Crystal; Symmetry; Theory; Volume [Å³ per atom]
lead tin germanide (Pb2SnGe); #115; r2SCAN; 35